Simulation summary

[r²SCAN on HSE06 geometries] N2 O1 Si2 [Cmc21, No. 36], substitutional Zn on the Si site (Zn(Si)), charge -1, spin 1/2, about C1 symmetry, nucleus: Zn with 1 O at 1.85 Å and 3 N at 1.91 to 2.03 Å, part of the defect, 2.03 Å from the atom with the most spin: quadrupole coupling eQVzz/h of ⁶⁷Zn = 30.7 MHz, net spin on the atom (in its Voronoi cell) = 0.036 electrons